First-principles data

cyclo[C(CH3)CH2CH2CH2CHCH]* + * → cyclo[C(CH3)CH2CH2CHCHCH]* + H* over Mo(110) by RPBE//rev-vdW-DF2 → forward barrier E_a,fwd, referenced to the adsorbed reactant 0.34 eV
reaction Ru(chd)(CO)3* → Ru(cyclo[CH2CHCHCHCHCH])(CO)3* + H* on Ru(0001) precovered with 10.1 H per nm², 1.59 nm² cell, chd: 1,3-cyclohexadiene by optB88-vdW//rev-vdW-DF2 (remark: the same calculation in rev-vdW-DF2 missed its lab check on clean surfaces' barriers; the search may have missed a lower arrangement of the layer) → forward barrier E_a,fwd, referenced to the adsorbed reactant 0.91 eV, E_TS relative to the gas-phase reactant -1.94 eV, difference in gas-referenced transition-state energy between the covered and clean surfaces (covered − clean) 0.91 eV
CH2CHCHCH2O(ads) → CH2CHCHCH2(ads) + O(ads) on the Rh(211) surface by RPBE//rev-vdW-DF2 → forward barrier E_a,fwd, referenced to the adsorbed reactant 0.77 eV
loss of one Br atom from adsorbed MoO2Br2 to the surface, forming MoO2Br* and Br*, on Si-terminated MoSi2(112) in the tetragonal phase by rev-vdW-DF2 (remark: this method missed its lab check) → forward barrier E_a,fwd, referenced to the adsorbed reactant 0.11 eV, E_TS relative to the gas-phase reactant -2.93 eV